DFT results

WMo7 (R-3m), neutral W vacancy, 32-atom cell
functional: GGA-PBEsol
remark: doubtful
near-Fermi-level density of states (DOS, window half-width ≈ 0.4 eV): 0.609 states/eV per atom